Formula & Symmetry & System & Theory & Remark & Result \\
\hline
Zn$_{6}$S$_{3}$Se$_{2}$Te & #156 & +1.5% equibiaxial strain in (0001) & SevenNet-l3i5+D3(BJ) (machine-learned potential) & - & lowest optical phonon at the zone centre (negative if imaginary) 23.06 cm⁻¹ \\
CaSn$_{2}$ & #63 & - & HSE06 & without LO-TO splitting & top optical phonon 205 cm⁻¹ \\